Computed values

* (0001)-oriented wurtzite-type Al0.67Sc0.33N between Ru(0001) electrodes at zero bias, 8 cation planes thick, ordered alloy with zigzag chains of the rarer cation, hcp Ru strained to fit the film, abrupt single-domain model, with 1/3 N added for each outermost cation at its top interface, polarized away from the top interface, at the interface that the polarization points away from: r2SCAN+rVV10 (remark: not checked against measurements) N_contacts/A for Al(film)–Ru(electrode) 9.6 per nm², d_min(Al_film–Ru_electrode) 2.92 Å, mean separation of film Al and electrode Ru atoms in contact across the interface 3.05 Å